Simulation summary

compound & symmetry & case & method & result \\
\hline
WSrF$_6$ & Fm$\bar{3}$m & started as Fm-3m & BEEF-vdW & total energy with respect to the P312 structure -4.81 meV/atom \\
AlCu$_8$ & I4/mmm & - & WC & E$_{form}$ -0.09 eV per atom \\
BiBa$_2$Br & R$\bar{3}$m & on the lattice of Ba2BiI & PBEsol & bulk modulus 15 GPa \\
CdIn2GeP4 & I-42m & - & r²SCAN & cell volume per atom 24.1 Å³ per atom \\
CoSrSb & P6$_3$/mmc & - & PBEsol & lowest zone-center optical phonon frequency (negative if imaginary) 62.64 cm^-1 \\
NiBa$_2$O$_4$ & Fd$\bar{3}$m & - & SevenNet-l3i5 (machine-learned potential) & lowest zone-center optical phonon frequency (negative if imaginary) -50.71 cm^-1 \\
Ge₃TeSSe₄ & #156 & - & r²SCAN+D3(BJ) & computed E$_g$ 0.00 eV \\
inverse Heusler Ti2FeGa & F-43m & - & mBEEF & mean density of states in a window of roughly ±0.2 eV centred on E$_F$ 1.655 states/eV per atom; Fermi-surface average of v$_F$ 1.534 10⁵ m/s \\